Calculated properties

dhcp Cu was studied in RPA@r2SCAN, where its energy relative to the fcc structure equals -13.93 meV/atom.
Within PBEsol, Au (#166) (remark: doubtful) is found to have an energy relative to the fcc structure of 0.15 meV/atom.